* a parallel bilayer of GaSe-type AlSe on ZrS2 in AbC CaaC stacking, sites lettered from the bottom, anions in capitals, strained to a common lattice: HSE06-D3(BJ) on r2SCAN+rVV10 geometries (remark: not checked against measurements) electrostatic potential step (vacuum above minus below) 84.5 mV
* a parallel bilayer of H-WTe2 on PtS2 in AbC CaC stacking, sites lettered from the bottom, anions in capitals, strained to a common lattice: optB86b-vdW (remark: not checked against measurements) electrostatic potential step (vacuum above minus below) 178.5 mV
* a parallel bilayer of CdI2-type ZnBr2 on HfSe2 in AbC CaB stacking, sites lettered from the bottom, anions in capitals, strained to a common lattice: rev-vdW-DF2 (remark: not checked against measurements) electrostatic potential step (vacuum above minus below) 110.2 mV
* antiparallel bilayer of GaSe-type AlSe on GaSe in AbbA CbbC stacking, bottom-up stacking notation, uppercase anions, strained into a commensurate 1×1 cell: optB86b-vdW (remark: not checked against measurements) electrostatic potential step (vacuum above minus below) 51.8 mV, interlayer shear mode of rigid layers 14.5 cm-1, interlayer breathing mode of rigid layers 26.6 cm-1
* bilayer of GaSe-type GaInS2 (S-In-Ga-S from the bottom) on HfSe2 midway between AbC AccA and AbC BaaB stacking, bottom-up stacking notation, uppercase anions, strained into a commensurate 1×1 cell: HSE06-D3(BJ) on r2SCAN+rVV10 geometries (remark: not checked against measurements) electrostatic potential step (vacuum above minus below) 382.8 mV
* bilayer of BiTeBr (Te-Bi-Br from the bottom) midway between AbC AcB and AbC BaC stacking, anion positions in capital letters, lowest atomic plane first: rev-vdW-DF2 (remark: not checked against measurements) electrostatic potential step (vacuum above minus below) -1544.3 mV
* antiparallel bilayer of H-WTe2 on HfS2 midway between AbC AcA and AbC BaB stacking, bottom-up stacking notation, uppercase anions, strained into a commensurate 1×1 cell: optB86b-vdW (remark: not checked against measurements; rough, as the gap is nearly or fully closed) electrostatic potential step (vacuum above minus below) 463.9 mV
* a bilayer of α-In2Se3-type In2Te3 (fourfold side down) in AbBcA AcCbA stacking, sites lettered from the bottom, anions in capitals: optB86b-vdW (remark: not checked against measurements; rough, as the gap is nearly or fully closed; a layer's own planes slip at some shifts, so it may keep its form only by symmetry) electrostatic potential step (vacuum above minus below) -1396.4 mV
* a bilayer of GaSe-type GaInS2 (S-Ga-In-S from the bottom) on SnS2 in AbC BccB stacking, sites lettered from the bottom, anions in capitals, strained to a common lattice: HSE06-D3(BJ) on r2SCAN+rVV10 geometries (remark: not checked against measurements) electrostatic potential step (vacuum above minus below) -433.8 mV
* SnSe2-supported SnSSe layer (Se-Sn-S bottom to top) in AbC BcA registry, bottom-up stacking notation, uppercase anions, strained into a commensurate 1×1 cell: optB86b-vdW (remark: not checked against measurements) electrostatic potential step (vacuum above minus below) -334.1 mV, interlayer shear mode of rigid layers 12.9 cm-1, interlayer breathing mode of rigid layers 26.8 cm-1
* antiparallel bilayer MgBr2 with AbC AcB stacking, anion positions in capital letters, lowest atomic plane first: HSE06-D3(BJ) on r2SCAN+rVV10 geometries (remark: not checked against measurements) electrostatic potential step (vacuum above minus below) -4.3 mV
* bilayer of GaSe-type GaInS2 (S-In-Ga-S from the bottom) on GaSe midway between AbbA BaaB and AbbA CbbC stacking, bottom-up stacking notation, uppercase anions, strained into a commensurate 1×1 cell: optB86b-vdW (remark: not checked against measurements) electrostatic potential step (vacuum above minus below) 250.0 mV
* AbbA CaB-stacked SnSSe/GaSe heterobilayer with SnSSe on top, ordered Se-Sn-S from the bottom, bottom-up stacking notation, uppercase anions, strained into a commensurate 1×1 cell: optB86b-vdW (remark: not checked against measurements) electrostatic potential step (vacuum above minus below) -356.8 mV, interlayer shear mode of rigid layers 14.4 cm-1, interlayer breathing mode of rigid layers 26.1 cm-1
* bilayer of HfSSe (S-Hf-Se from the bottom) on HfSSe (Se-Hf-S from the bottom) in AcB CaB stacking, anion positions in capital letters, lowest atomic plane first: optB86b-vdW (remark: not checked against measurements) electrostatic potential step (vacuum above minus below) -24.3 mV, interlayer shear mode of rigid layers 12.2 cm-1, interlayer breathing mode of rigid layers 28.6 cm-1, mean electrostatic potential at the upper layer's atoms minus the lower's -18.5 mV
* a bilayer of GaSe-type Ga2SeTe (Se-Ga-Ga-Te from the bottom) on SnSe2 in AbC AccA stacking, sites lettered from the bottom, anions in capitals, strained to a common lattice: HSE06-D3(BJ) on r2SCAN+rVV10 geometries (remark: not checked against measurements) electrostatic potential step (vacuum above minus below) 392.3 mV
* a bilayer of PtSSe (S-Pt-Se from the bottom) on GaS in AbbA BcA stacking, sites lettered from the bottom, anions in capitals, strained to a common lattice: HSE06-D3(BJ) on r2SCAN+rVV10 geometries (remark: not checked against measurements) electrostatic potential step (vacuum above minus below) 607.6 mV
* two-layer stack of CdCl2 atop HfSe2 in the antiparallel registry lying halfway between AbC AcB and AbC BaC, bottom-up stacking notation, uppercase anions, strained into a commensurate 1×1 cell: optB86b-vdW (remark: not checked against measurements) electrostatic potential step (vacuum above minus below) 52.6 mV
* a bilayer of GaSe-type Ga2SSe (S-Ga-Ga-Se from the bottom) on ZrS2 in AbC AbbA stacking, sites lettered from the bottom, anions in capitals, strained to a common lattice: HSE06-D3(BJ) on r2SCAN+rVV10 geometries (remark: not checked against measurements) electrostatic potential step (vacuum above minus below) 217.3 mV